r2SCAN+rVV10 run on Ge(100)-(2×1), with one SH and one H on each dimer, and every SH on the same side of the row, reaction S-H* + AlMe3 → S-AlMe2* + CH4 (first ligand exchange), 1.28 nm² cell finished: zero-point correction to the activation barrier (from the adsorbed state) = -0.05 eV, zero-point correction to the transition-state energy (relative to the separated reactants) = 0.02 eV, zero-point correction to the adsorption energy before reaction = 0.07 eV, zero-point correction to the reaction energy (from the separated reactants to the separated products) = 0.13 eV